How well do first-principles methods describe 1T-TiS2?

Debye temperature: calculated: r²SCAN+rVV10 379 K | expt.: 234 K (calorimetric, from T^3 term, counting one atom per mole, low-temperature heat capacity)
Cohesive energy: calculated: r²SCAN+rVV10 5.2 eV/atom; RPA, on the r²SCAN+rVV10 structure 4.76 eV/atom; DFT-r2SCAN 5.01 eV/atom | expt.: 4.94 eV per atom (heats of formation); 326.2 kcal/mol, or 4.715 eV per atom (CdI2 type)
Electron mass: calculated: r²SCAN+rVV10 0.65 m_e | expt.: 1.5 m_e (C6, single crystal, 9e+20 carriers per cm³, 298 K, n-type, Ti-rich)